Computed values

| Crystal | Symmetry | System | Method | Remark | Result |
|---|---|---|---|---|---|
| polar orthorhombic (Pca21) ZrO2 with Ce on 18.8% of the cation sites | - | stress-free, one quasi-random Zr26Ce6O64 cell, uniform polarization reversal with oxygen crossing the cation planes, through Pbcm | r2SCAN+rVV10 | - | cell volume per cation at the saddle point 34.51 Å^3; calculated E_gap (at the transition state) 2.17 eV |
| isolated slab with 8 metal-atom layers built from bulk ferroelectric Pca21 Hf0.5Zr0.5O2 in the (011) orientation | - | slab with 1 O replaced per side in a 37 Å² cell (2 Cl per replaced atom), c as the polar axis, Hf planes alternating with Zr planes, positive/negative faces defined as cut | one-shot HSE06 on r2SCAN+rVV10 orbitals and geometries | not checked against measurements; the film left that phase as it relaxed, and what it became depends on the search; the k-mesh can miss a band edge | ionization energy at the positive polar face 8.88 eV; ionization potential (IP) of the negative polar face 8.95 eV; EA (positive polar face) 3.78 eV; EA (negative polar face) 3.85 eV; calculated E_gap (counting any surface states) 5.10 eV |
| H⁻ production by DEA to gas-phase CHClBrI with CClBrI as the neutral fragment | - | - | CCSD(T)//ωB97X-D3(BJ) | not checked against measurements | reaction threshold energy from thermochemistry at 0 K 3.21 eV |
| gaseous GeCl2I2 | - | name: dichlorodiiodogermane | ωB97X-D3(BJ) | - | center-to-ligand Ge-Cl separation 2.123 Å; center-to-ligand Ge-I separation 2.455 Å; Cl–Ge–Cl angle 107 °; smallest angle between Ge–Cl and Ge–I bonds at the same Ge atom 109 °; widest Cl–Ge–I angle 110 °; I–Ge–I angle 112 ° |
| ZrSiO4 (zirconium silicate) | I41/amd | vacancy–hydrogen defect pair (Vac_Zr–H_i), most favourable atomic arrangement for each defect charge | HSE06 | not checked against measurements | ε(-1/-3) − E_VBM at ΔV/V = -1.5% (hydrostatic) 1.918 eV; ε(-1/-3) − E_VBM at ΔV/V = +1.5% (hydrostatic) 1.817 eV; ε(-1/-3) − E_VBM at -2% biaxial (001) strain 1.950 eV; ε(-1/-3) − E_VBM at +2% biaxial (001) strain 1.809 eV; CTL (-1/-3) from the valence band edge at -1% strain, [100] uniaxial loading, most favourable orientation 1.908 eV; CTL (-1/-3) from the valence band edge at +1% strain, [100] uniaxial loading, most favourable orientation 1.873 eV |
| Ti(N(CH3)2)Cl adsorbed on N/Ti-terminated TiN(100) | - | - | rev-vdW-DF2 | - | length of the Ti–Cl bond in the adsorbed state 2.32 Å |
| diamond cubic silicon | Fd-3m | platinum–carbon defect pair (Pt_Si–C_i), charge +1, spin 1/2, about Cs symmetry, nucleus: Pt with 5 Si at 2.40 to 2.68 Å, part of the defect, 3.6 Å from the atom with the most spin | PBEsol on HSE06 geometries | transition-metal guests' couplings missed their lab check | isotropic ¹⁹⁵Pt hyperfine coupling constant A_iso -6.61 MHz; anisotropic ¹⁹⁵Pt hyperfine coupling constant b (A∥ = a + 2b) 17.5 MHz |
| a-In-Zn-O (cation ratio In:Zn = 1:5) | - | Zn atom (neighbours O at 2.01, 2.02, 2.04, 2.10 and 2.21 Å; nearest metal Zn at 2.89 Å; 2.58 Å from the defect) at interstitial H (charge 0; as H on metal; nearest metals Zn at 1.7 Å, Zn at 2.2 Å, Zn at 2.6 Å, In at 2.6 Å and Zn at 2.6 Å) | LAK on r2SCAN geometries | a learned potential made the glass; this form is never the stable one in HSE06 | s-orbital spin population in the atom's PAW sphere -0.002 electrons; p-orbital spin population in the atom's PAW sphere -0.002 electrons; d-orbital spin population in the atom's PAW sphere 0.000 electrons |
| amorphous InGaZnO4 (cooled at 3 K/ps) | - | In atom (with a share of the trapped electrons; neighbours O at 2.13, 2.15 and 2.16 Å; nearest metal Ga at 2.60 Å; 2.11 Å from the defect) at an O vacancy holding one H (charge -1; as H on metal; the missing O was bonded to 1 Ga and 3 Zn; nearest metals Zn at 2.0 Å, Ga at 2.0 Å, In at 2.1 Å, Zn at 2.8 Å and Ga at 2.9 Å) | LAK ΔSCF on r2SCAN geometries | not checked against measurements; a learned potential made the glass; metals trap two of the electrons, and in HSE06 such forms are almost never as stable as charge +1; without the cell's charged background, about 0.2 eV higher per unit of positive charge | ΔBE(In 3d) relative to the In mean in the defect-free film -0.10 eV |
| bixbyite indium oxide | Ia-3 | yttrium-for-indium substitution, charge +1, spin 1/2, on the In site with 6 O at a mean 2.19 Å, about C2 symmetry, nucleus: Y with 6 O at 2.19 to 2.30 Å, part of the defect, 3.69 Å from the atom with the most spin | r2SCAN on HSE06 geometries | the isotropic part lacks core polarization | isotropic HFCC of ⁸⁹Y 0.01 MHz; ⁸⁹Y dipolar hyperfine coupling constant T (A∥ = A_iso + 2T) 0.07 MHz |
| gas-phase dissociation MoCp(CO) → Mo(CO) + Cp | - | - | PBE0-D3(BJ)//ωB97X-D3(BJ) | not checked against measurements; a ground state's spin is unsure | bond cleavage energy at 0 K 3.98 eV |
| the reaction WO2Br* → WOBr* + O* on W(110) | - | - | rev-vdW-DF2 | this method missed its lab check | forward activation barrier from the adsorbed reactant 0.17 eV |
| pristine Mo(110) | - | reaction Mo(cht)(CO)3 → Mo(cht)(CO)2* + CO* (Mo(cht)(CO)3 = tricarbonyl(cycloheptatriene)molybdenum) at a full inhibitor layer of aniline (bound by aniline → C6H6N* + ½ H2; 2.6 per nm²), less one molecule per cell,, simulation cell cross-section 1.54 nm² | r2SCAN+rVV10 | a spectator ligand has slipped on or left its metal; an unconfirmed saddle | Bader charge on the reacting C atom in the transition state -0.27 e |
| amorphous phase of In-Ga-Zn-O with 2:1:2 cation stoichiometry | - | O atom (bonded to 1 In, 1 Ga and 2 Zn; 2.95 Å from the defect) at an O vacancy holding two H (charge 0; as two H on metals; the missing O was bonded to 2 In, 1 Ga and 1 Zn; nearest metals Zn at 1.9 Å, In at 2.2 Å, Ga at 2.3 Å, In at 2.6 Å and Zn at 3.1 Å) | LAK on r2SCAN geometries | such values missed their lab check; a learned potential made the glass; includes a lasting rearrangement of the glass | ¹⁷O C_Q -2.03 MHz |
| reaction Ni(acac)* → Ni* + acac* on Ni/Si-terminated NiSi(111) | - | acac: acetylacetonate | harmonic transition-state theory on rev-vdW-DF2 | this method missed its lab check on barriers; the barrier may be far too high, as the path may not begin at the reactant's lowest pose | log10 k_fwd (s⁻¹) at 200 °C 4.7; log10 k_fwd (s⁻¹) at 300 °C 6.4; log10 k_fwd (s⁻¹) at 400 °C 7.5; common logarithm of the rate constant of the back reaction in s⁻¹ per site, at 300 °C and unit coverages 3.9 |
| Bi-doped Σ3 (111)[1-10] symmetric tilt grain boundary of fcc Cu | - | ground-state solute position, one solute per 0.66 nm² of boundary | r²SCAN | - | shortest Bi–Cu interatomic distance involving the solute 2.64 Å; Bader partial charge of the Bi impurity atom 0.14 e; Voronoi volume V_V of solute Bi 13.3 Å^3 |
| beta-silicon nitride | - | hydrogen interstitial, charge state -1 | r²SCAN | - | distance from H to each of its 4th through 5th closest N neighbors 2.12 Å; radial spring constant between hydrogen and the 4th to 5th closest nitrogen atoms 4.0 eV/Å²; d(H–Si) for the 3rd nearest Si atom 2.26 Å; spring constant for stretching between hydrogen and the 3rd closest silicon atom -0.4 eV/Å²; interatomic distance r(H–N) to the 6th closest N atom 2.30 Å; H–N stretching force constant for the 6th nearest N atom 1.2 eV/Å² |
| amorphous phase of In-Ga-Zn-O with 2:2:1 cation stoichiometry | - | O atom (neighbours Ga at 1.81 Å (which has 4 O), In at 2.01 Å (5 O), Zn at 2.07 Å (4 O)), quenched structure 4, no defects, broadening of 1 eV, energy axis shifted so the ZnO peak matches experiment | LAK with a full core hole on r2SCAN geometries | not checked against measurements; a learned potential made the glass | σ_peak (O K-edge absorption, 1st of 2 peaks) 0.84 Mb; O K-edge absorption cross section at the 2nd of 2 peaks 0.71 Mb |
| bond scission in a free Zn(NCO) molecule yielding Zn and NCO | - | - | CCSD(T)//ωB97X-D3(BJ) | not checked against measurements | bond cleavage energy at 0 K 2.02 eV |
| amorphous phase of In-Ga-Zn-O with 2:1:1 cation stoichiometry | - | O atom (bonded to 3 In; 2.76 Å from the defect) at interstitial H (charge -1; as a hydroxyl; nearest metals In at 2.6 Å, Zn at 2.6 Å, In at 2.6 Å, In at 2.6 Å and Zn at 2.7 Å) | LAK on r2SCAN geometries | such values missed their lab check; a learned potential made the glass; it may ionize in a larger cell; metals trap two of the electrons, and in HSE06 such forms are almost never as stable as charge +1 | ¹⁷O C_Q 5.60 MHz |
| aluminum- and gallium-doped Pca2_1 ZrO2 with the two dopants on 3.12% and 3.12% of the cation sites respectively and 1.56% of the O sites vacant for charge compensation | - | zero pressure, single Zr30AlGaO63 SQS realization, uniform (no nucleation or domain walls) switching via Pbcm with through-plane O displacement past the cations | r2SCAN+rVV10 | this method missed its lab check; real films switch at far lower fields | intrinsic coercive field from the maximum slope of the switching path, forward 14.9 MV/cm; E_c (intrinsic, max. path slope, backward) 12.2 MV/cm |
| Ir (iridium) | Fm-3m | under uniaxial tension along [110], all other stress components relaxed | RPBE | not checked against measurements; in r2SCAN an instability sets in before the peak | engineering tensile strain at peak stress 10 % |
| rutile MgF2 | P42/mnm | interstitial P | r2SCAN with HSE06 band edges | a lower state may be missing; an unsure finite-size correction; the host's gap may be too narrow | (5+/3+) CTL above the VBM 2.38 eV; (5+/3+) CTL below the CBM 7.09 eV; (3+/2+) CTL above the VBM 3.65 eV; (3+/2+) CTL below the CBM 5.81 eV; (2+/+) CTL above the VBM 4.57 eV; (2+/+) CTL below the CBM 4.89 eV |
| OH-terminated α-Al2O3(0001) with 15.3 bridging OH nm⁻² | - | band of the C-C stretch of CH3 bonded to C (one mode per cell) at the reacting site after the step O-H* + Hf(MeCp)2Me(OMe) → O-Hf(MeCp)2(OMe)* + CH4, supercell cross-section 1.4 nm² | rev-vdW-DF2 | the product may have lower forms | average length of the bonds undergoing the stretching vibration 1.502 Å |
| wurtzite-phase AlN(0001) capacitor with MoO2-terminated SrMoO3(001) top and bottom electrodes shorted together | - | 8 cation planes thick, cubic perovskite SrMoO3 strained to fit the film, single domain, planes counted from the interface that the polarization points away from | r2SCAN+rVV10 | not checked against measurements; an electrode reconstructed; an interface reacted | electronic density of states D(E_F) in cation layer 7 0.0015 per eV per cation; electronic density of states D(E_F) in cation layer 8 0.0068 per eV per cation |
| Cp(ads) → cyclo[CCHCHCHCH](ads) + H(ads) on CoAl(110) (Al/Co termination) | - | - | RPBE//rev-vdW-DF2 | not checked against measurements | reaction energy E_rxn, non-interacting separate adsorbates 0.20 eV |
| gas-phase ion-pair formation e⁻ + PH2(NEt2) → PH2⁻ + NEt2⁺ (rearranged) + e⁻ | - | - | ωB97M-V//ωB97X-D3(BJ) | not checked against measurements | reaction threshold energy from thermochemistry at 0 K 6.63 eV |
| cleavage of the IrF2Cl–Cl bond in gas-phase IrF2Cl2 | - | - | PBE0-D3(BJ)//ωB97X-D3(BJ) | not checked against measurements | bond cleavage energy at 0 K 2.67 eV |
| gas-phase reaction Zr(NMe2)3(OH) → Zr(NMe2)3 + OH | - | - | r2SCAN-D4//PBE0-D3(BJ) | not checked against measurements | bond dissociation enthalpy at 298 K 513.5 kJ/mol |
| polar orthorhombic hafnium oxide | Pca21 | manganese interstitial, lowest-energy state along the hop path | r²SCAN | depends on the cell's size; not checked against measurements | trace of the relaxation volume tensor for q = +3, E_F at the VBM 15.6 Å^3; Ω_rel for q = +3 with E_F at the conduction-band minimum 20.9 Å^3 |
| hydrogenated amorphous silicon, with 10% H (modelled as H12Si108) | - | one HF molecule, at one cell's bottleneck, in a ring of 11 Si atoms, centred 1.46 Å from the nearest atom of the undisturbed glass, closest contact H to H 1.22 Å | r2SCAN+rVV10 | a learned potential made the glass; for the intact gas, which may also react with the glass; a lower path may be missing | hop length 5.5 Å; maximum displacement of any glass atom between the initial and final states of the hop 0.6 Å; migration energy E_m for that individual jump from its shallower side, computed with coarser settings 0.67 eV; E_TS − E(deeper site) for that single hop at coarser settings 1.19 eV |
| dissociative attachment of a free electron to VO2F (gas phase, products VO2⁻ and F) | - | - | r2SCAN-D4//ωB97X-D3(BJ) | not checked against measurements | reaction threshold energy from thermochemistry at 0 K 3.88 eV |